An O atom (bonded to 2 In, 1 Ga and 1 Zn; to 1 In, 1 Ga and 1 Zn without the defect; 2.73 Å from the defect) at an O vacancy (charge +2; the missing O was bonded to 1 In and 2 Ga; nearest metals Ga at 1.7 Å, In at 2.4 Å, Ga at 2.9 Å, Ga at 3.0 Å and In at 3.4 Å) in In-Ga-Zn oxide (amorphous, 3:2:1 metal atomic ratio) was studied in r²SCAN (remark: such values missed their lab check; a learned potential made the glass; includes a lasting rearrangement of the glass; the sign means little, as η is near 1), where its quadrupole coupling C_Q of ¹⁷O equals 4.73 MHz and its field-gradient asymmetry η equals 0.94.
Within HSE06 on r2SCAN geometries, an O atom (bonded to 2 In and 1 Ga; 2.68 Å from the defect) at an O vacancy holding two H (charge 0; as two H on metals; the missing O was bonded to 4 In; nearest metals In at 2.2 Å, In at 2.2 Å, In at 2.3 Å, In at 2.4 Å and Ga at 3.7 Å) in amorphous In-Ga-O with In:Ga = 2:1 (remark: such values missed their lab check; a learned potential made the glass) is found to have a quadrupole coupling C_Q of ¹⁷O of 5.93 MHz.
amorphous indium aluminum zinc oxide (In:Al:Zn = 3:1:2 in atomic ratio) with interstitial hydrogen (sample #4, 154 atoms) was studied in HSE06 (relaxed in HSE06) (remark: a learned potential made the glass; not checked against measurements; the RPA puts such levels lower in energy), where its transition level below conduction band (+1/-1, between each charge's most stable site, counting only the hydride at -1) equals -0.99 eV and its transition level below conduction band (+1/-1, between each charge's most stable site) equals -0.56 eV.
Within DD-r2SCAN, the V_Sr defect in antiferrodistortive TiSrO3 (spin state with total moment 1 μB for defect charge -1 and 0 μB for defect charge -2) (remark: one charge is never the lowest (negative U); depends on the cell's size; the host itself traps this carrier about as well; may include a distortion of the host itself) is found to have a transition level above valence band (-1/-2) of 0.54 eV and a transition level below conduction band (-1/-2) of 3.21 eV.